Computed values

Within DFT-PBEsol, ZnCaSe2 [I-42d, No. 122] (remark: doubtful: the cell is unstable against strain in DFT) is found to have an elastic stiffness constant C11 of 109.7 GPa, an elastic stiffness constant C12 of 51.43 GPa, an elastic stiffness constant C13 of 33.49 GPa, an elastic stiffness constant C33 of 26.41 GPa and an elastic stiffness constant C44 of 10.96 GPa.